Simulation summary

Compound & Symmetry & Theory & Cell parameter a [Å] & Cell parameter along the b axis [Å] & Cell parameter along the c axis [Å] & Mass per unit volume [g/cm^3] & Average nearest-neighbor distance ⟨d$_{NN}$⟩ [Å] & Shortest distance between niobium and a neighbouring atom [Å] \\
\hline
K$_2$TaNbO$_6$ & No. 38 & DFT-PBEsol & 3.973 & 7.947 & 8.028 & 5.870 & 2.110 & 1.899 \\